First-principles data

Calculations on trigonal CdHgS6Zn4 (space group P3m1, No. 156) with r2SCANh yield an atomic volume of 21.5 Å3/atom.